Compound; System; Theory; Remark; s-channel spin population in the atom's projector augmented-wave sphere [electrons]; p-orbital spin population in the atom's PAW sphere [electrons]; Atomic d spin population ρd within the PAW radius [electrons]
non-crystalline InGaZnO₄ formed by cooling at 270 kelvin per picosecond; "In atom (neighbours O at 2.09, 2.11, 2.13, 2.15 and 2.25 Å; nearest metal Ga at 2.97 Å; 2.03 Å from the defect) at an O vacancy (charge +1; the missing O was bonded to 2 In and 1 Ga; nearest metals Ga at 1.8 Å, In at 2.0 Å, In at 2.5 Å, Ga at 3.5 Å and In at 3.5 Å)"; DFT (r2SCAN); "a learned potential made the glass; this form is never the stable one in HSE06"; 0.013; 0.017; 0.007